Task: estimate the r2SCAN+rVV10 result for P42/mnm Ti2N(110) on Fm-3m MgO(100).
Answer: minimum distance across the interface d$_{min}$ 1.98 angstrom and interfacial dipole energy 2.32 eV

Task: estimate the DFT (r2SCAN) result for hexagonal Zr$_6$Re$_6$AlSi$_5$ (P$\bar{6}$).
Answer: ρ 10.44 g/cc, decomposition energy (negative if stable) 25 meV per atom, cohesive energy (E$_{coh}$) 6.67 eV/atom and DOS at E$_F$ 0.37 per eV per atom

Q: What does r2SCAN+rVV10 give for the tetragonal TiH$_2$(101)/hexagonal AlN(0001)A interface, lattice match 2 (remark: this method failed a lab check: work of separation)?
A: The work of separation (WoS) is 2.58 J m⁻².

Q: What does HSE06 with spin–orbit coupling give for the interface of In$_{0.1875}$Al$_{0.0625}$Ga$_{0.75}$N with AlN, strained to Al$_{0.3125}$Ga$_{0.6875}$N (0001) (remark: this method failed a lab check: barrier for holes)?
A: The valence band lineup (In$_{0.1875}$Al$_{0.0625}$Ga$_{0.75}$N measured from AlN) is 0.770 eV.

Q: What does r2SCAN+rVV10 give for the fcc Pt(110)/tetragonal SnF$_4$(001) interface, lattice match 2 (remark: this method failed a lab check: work of separation)?
A: The work of separation (WoS) is 0.436 J m⁻².

Q: What does r2SCAN+rVV10 give for the tetragonal AlGaAs$_2$(100) [zincblende (110)]/cubic Si(100) interface?
A: The minimum distance across the interface d$_{min}$ is 2.31 angstrom.

Q: What does DFT (r2SCAN) give for tetragonal PZT 25/75 (Pb$_4$ZrTi$_3$O$_{12}$) (I4mm)?
A: The E$_f$ is -2.6 eV/atom.

Q: What does r2SCAN+rVV10 give for Im-3m Fe(111) on P63mc CdBr2(0001) [4H polytype]?
A: The minimum distance across the interface d$_{min}$ is 2.55 angstrom and the interfacial dipole energy is -0.155 eV.